Compound, System, Functional, Remark, Energy above the polar Pca2_1 film [meV per formula unit]
polar o-HfO2 with 6.25% of the cations replaced by La and 1.56% of the O sites left vacant as compensation, "εxx = εyy = +3% referred to the polar phase's (001) plane, this phase's own lowest-energy orientation, one SQS realization, Hf30La2O63", r2SCAN+rVV10, not checked against measurements, -27.1
monoclinic (P21/c) ZrO2, "clamped to the polar phase's (011) plane at -3% biaxial strain, in its own lowest orientation", HSE06 on r2SCAN+rVV10 geometries, not checked against measurements, -114.7
"nitrogen-doped polar orthorhombic Hf0.5Zr0.5O2 (space group Pca2_1), N on 3.12% of anion sites, compensating V_O on 1.56% of O sites", "εxx = εyy = 0% referred to the polar phase's (111) plane, this phase's own lowest-energy orientation, one SQS realization, Hf16Zr16O61N2", r2SCAN+rVV10, not checked against measurements, 0.0
tetragonal (P42/nmc) Hf0.5Zr0.5O2 with Ce on 12.5% of the cation sites, "clamped to the polar phase's (111) plane at 0% biaxial strain, in its own lowest orientation, one quasi-random Hf14Zr14Ce4O64 cell", HSE06 on r2SCAN+rVV10 geometries, "the same calculation in r2SCAN+rVV10 missed its lab check; the tetragonal cell is distorted, and is tetragonal only on average", 34.0
P21/c monoclinic phase of ZrO2 with Sn dopants occupying 6.25% of cation sites, "εxx = εyy = +2% referred to the polar phase's (111) plane, this phase's own lowest-energy orientation, one SQS realization, Zr30Sn2O64", HSE06 on r2SCAN+rVV10 geometries, not checked against measurements, -4.2
"Gd:HfO2 in the antipolar Pbca phase, 12.5 cation% Gd, with compensating V_O on 3.12% of O sites", "εxx = εyy = 0% referred to the polar phase's (001) plane, this phase's own lowest-energy orientation, one SQS realization, Hf28Gd4O62", r2SCAN+rVV10, not checked against measurements, -3.5
P21/c monoclinic phase of HfO2 with Sr dopants at 6.25% of cation sites and charge-neutralizing O vacancies at 3.12% of sites, "εxx = εyy = 0% referred to the polar phase's (111) plane, this phase's own lowest-energy orientation, one SQS realization, Hf30Sr2O62", HSE06 on r2SCAN+rVV10 geometries, not checked against measurements; the monoclinic phase is strongly distorted, 6.3
"HfO2 in the tetragonal P42/nmc structure with Ca replacing 6.25% of the cations, charge-balanced by vacancies on 3.12% of the O sites", "εxx = εyy = 0% referred to the polar phase's (111) plane, this phase's own lowest-energy orientation, one SQS realization, Hf30Ca2O62", DFT-LDA, "the same calculation in r2SCAN+rVV10 missed its lab check; the tetragonal cell is distorted, and is tetragonal only on average", -16.0